Task: estimate the PET-OMat-S+D3(BJ) (machine-learned potential) result for ScAlGaN$_{3}$ (P3m1, no. 156) (remark: without LO-TO splitting).
Answer: highest-frequency Γ mode without LO–TO splitting 701 cm⁻¹

Q: What does DFT (r2SCAN) give for WMoGe$_{2}$Si$_{2}$ (P4mm, no. 99)?
A: The c$_{33}$ is 462.6 GPa, the c$_{44}$ is 189.9 GPa, the direction-averaged Drude plasma frequency is 2.337 eV, the basal-plane Drude plasma energy ħω_p is 2.212 eV, the free-carrier plasma energy in the c direction is 2.570 eV and the orientationally averaged ρλ figure of merit is 59.62 10⁻¹⁶ Ω m².